We ran r2SCAN+rVV10 on BiNa3 (P-3c1) and found that its energy above hull is 0.0 meV/atom, its cohesive energy is 1.98 eV/atom, its density is 3.82 g/cm³ and its formation energy with spin-orbit coupling is -0.485 eV/atom. Measurements on BiNa3 (hexagonal, P63/mmc) find a density of 3.7 g/cm³ (calculated density) and a formation enthalpy of -45.5 kcal/mol (298 K). When Pu4PCl5 (C2/m) is calculated with r2SCAN+rVV10, the volume is 26 Å³ per atom. When YZrRuIr (F-43m) is calculated with r2SCAN, the states at the Fermi level per eV per atom of its element (Y 4d) is 0.13, the states at the Fermi level per eV per atom of its element (Zr 4d) is 0.30, the states at the Fermi level per eV per atom of its element (Ru 4d) is 0.41 and the states at the Fermi level per eV per atom of its element (Ir 5d) is 0.29. When SrHAsO4·H2O (Pbca) is calculated with r2SCAN, the electron mass (along b) is 0.49 m_e, the electron mass (along c) is 0.50 m_e and the electron mass (along a) is 0.50 m_e. We ran r2SCAN on Co4GeAs3 (Pm) and found that its resistivity times mean free path along worst axis is 27.9 ×10⁻¹⁶ Ω m² and its spin polarisation of current is -4 %. When FeBaBP2O9 (P-1) is calculated with r2SCAN+U, the electrons per atom (filled shells, P 3p) is 1.1, the band centre from the valence band top (filled shells, P 3p) is -5.66 eV, the electrons per atom (filled shells, O 2p) is 5.1 and the band centre from the valence band top (filled shells, O 2p) is -3.19 eV. When Pt8Mn (Immm) is calculated with r2SCAN, the elastic constant (C44) is 89.4 GPa, the elastic constant (C55) is 100 GPa and the elastic constant (C66) is 56.0 GPa. We ran r2SCAN on Ag4S2F3 (C2/c) and found that its shear modulus is 7.4 GPa, its Young's modulus is 21.3 GPa, its Poisson ratio is 0.45, its density is 6.38 g/cm³, its hydrostatic bulk modulus is 60.3 GPa and its universal anisotropy index is 5.7. We ran r2SCAN+rVV10 on UCuFrSe3 (Cmcm) and found that its mean Bader charge (Fr) is 0.81 e, its mean Bader charge (Cu) is 0.34 e, its mean Bader charge (U) is 1.95 e and its mean Bader charge (Se) is -1.03 e. When FeW3P6O24 (P1) is calculated with r2SCAN+U, the other spins edge below the valence band top is 1.71 eV and the other spins edge above the conduction band bottom is 0.56 eV. We ran r2SCAN on Zr2Pd3Au2 (C2/m) and found that its nearest neighbours (Zr–Pd) is 2.77 Å and its nearest neighbours (Au–Au) is 2.84 Å. When RhNiB (C2/m) is calculated with r2SCAN, the elastic constant (C44) is 125 GPa, the elastic constant (C55) is 98.1 GPa, the elastic constant (C66) is 107 GPa, the elastic constant (C15) is -23.3 GPa, the elastic constant (C25) is 0.5 GPa and the elastic constant (C35) is 38.9 GPa. When AgBiSe2 (R-3m) is calculated with r2SCAN+rVV10, the mean Bader charge (Ag) is 0.30 e, the mean Bader charge (Bi) is 1.21 e and the mean Bader charge (Se) is -0.75 e. When the Mössbauer signal from 197Au nuclei in ZnAu2Hf (Fm-3m) is calculated with r2SCAN, the quadrupole splitting (Au) is 0.00 mm/s. We ran r2SCAN on Ca2Ir5InB2 (P4/mbm) and found that its mean Bader basin volume (Ca) is 11.1 Å³, its mean Bader basin volume (Ir) is 19.4 Å³, its mean Bader basin volume (In) is 15.0 Å³ and its mean Bader basin volume (B) is 6.7 Å³. When Mo2Rh9Zn (P4/mmm) is calculated with r2SCAN, the interband ε2 (0.5 eV) is 68, the interband ε2 (0.75 eV) is 72, the interband ε2 (1 eV) is 80, the interband ε2 (1.25 eV) is 72, the interband ε2 (1.5 eV) is 61 and the interband ε2 (2 eV) is 62.